Computed values

Q: What does rev-vdW-DF2 give for the reaction CH3CH2O* → CH3CHO* + H* on Ru(0001) (remark: not checked against measurements)?
A: The reaction energy at infinite separation of the adsorbed species is 0.01 eV.

Task: estimate the rev-vdW-DF2 result for the reaction W(CH3)Br* → W(CH3)* + Br* on W(110) (remark: this method puts whole depositions too far uphill).
Answer: reaction energy at infinite separation of the adsorbed species 0.35 eV

Task: estimate the rev-vdW-DF2 result for the reaction Mo(C2H5)I3* + H* → MoI3* + C2H6* on Mo(110) (remark: this method puts whole depositions too far uphill; a bond is so stretched that an adsorbate may be little more than its pieces).
Answer: reaction energy at infinite separation of the adsorbed species 0.30 eV

Q: What does r2SCAN+rVV10//rev-vdW-DF2 give for the reaction Zn(C2H5)(hfac)* → Zn(C2H5)* + hfac* on Rh(111) (hfac: hexafluoroacetylacetonate) (remark: this method puts whole depositions too far uphill; the slab's lower magnetic state isn't used)?
A: The reaction energy at infinite separation of the adsorbed species is 0.26 eV.

Q: What does r2SCAN+rVV10 give for the reaction Hf(NMe2)4 → HfC8H24N4(H)* (in which the surface's O-H bond parts, with what it took from the surface in brackets; Hf(NMe2)4 = tetrakis(dimethylamido)hafnium) at a full inhibitor layer of ethanol (bound by EtOH + OH* → C2H5O* + H2O; 5.9 per nm²), less one molecule per cell, on amorphous HfO2 with 6.7 OH per nm² (1.19 nm² cell) (remark: not checked against measurements; a product has no bond to the surface, and might desorb; one patch of a glass that a learned potential made)?
A: The ΔE_rxn (separated reactants → adsorbed products) is -0.23 eV.

Task: estimate the optB88-vdW//rev-vdW-DF2 result for the dissociation of adsorbed Ti(CH3NCH2) into adsorbed Ti and adsorbed CH3NCH2 on the mixed N/Ti-terminated TiN(100) surface (remark: this method puts whole depositions too far uphill).
Answer: reaction energy at infinite separation of the adsorbed species 1.57 eV

Q: What does r2SCAN+rVV10 give for the reaction O-H* + Hf(OiPr)4 → O-Hf(OiPr)3* + iPrOH (Hf(OiPr)4 = tetraisopropoxohafnium) at a full inhibitor layer of acetic acid (bound by AcOH + OH* → C2H3O2* + H2O; 3.4 per nm²) on amorphous SiO2 with 4.1 OH per nm² (1.45 nm² cell) (remark: not checked against measurements; one patch of a glass that a learned potential made; the slab has a lower form)?
A: The ΔE_rxn (separated reactants → adsorbed products) is -1.17 eV.

Task: estimate the r2SCAN+rVV10 result for the reaction [C6H5S]* + HfCl4 → Cl* + [C6H5S]HfCl3 at a full inhibitor layer of benzenethiol (bound by PhSH + NH2* → C6H5S* + NH3; 3.4 per nm²), less one molecule per cell, on amorphous Si3N4 surface with 4.3 NH2 nm⁻² and 4.3 NH nm⁻² (1.16 nm² of surface per supercell) (remark: not checked against measurements; its edge-sharing tetrahedra may be unusually reactive; one patch of a glass that a learned potential made; the slab has a lower form).
Answer: ΔE_rxn (separated reactants → adsorbed products) -0.84 eV and ΔEr for non-interacting reactants going to non-interacting products 0.57 eV

Q: What does rev-vdW-DF2//r2SCAN+rVV10 give for the etch step (*Si)(*SiH)SiH2 + H(g) → (*SiH)SiH3 + *Si• (H• breaking the Si-Si back bond; once the site has reacted with 1 H2) on Si(110), with one H on each top Si atom (1.25 nm² cell) (remark: not checked against measurements)?
A: The ΔE_rxn from isolated reactants to product is -1.56 eV.

Q: What does RPBE//rev-vdW-DF2 give for cyclo[CCH2CH2CHCHCH2CH2CH]* + * → cyclo[CCH2CH2CCHCH2CH2CH]* + H* over Ir(211) (remark: not checked against measurements)?
A: The reaction energy at infinite separation of the adsorbed species is -0.25 eV.